Q: What does r2SCAN+rVV10 give for a surface Al atom (bonded to 6 Ni and 4 Al, and to O of the adsorbate; level with the adsorbate-free surface's top heavy atom; one of 2 alike) beside intact adsorbed OH on clean NiAl(110) (coverage 1.08 per nm²)?
A: The smallest bond length d(Al–Ni) is 2.45 Å, the max. Al-Ni bond distance is 2.60 Å, the min. Al-Al bond distance is 2.83 Å, the maximum Al–Al bond length is 2.95 Å and the surface–adsorbate Al–O bond length is 1.94 Å.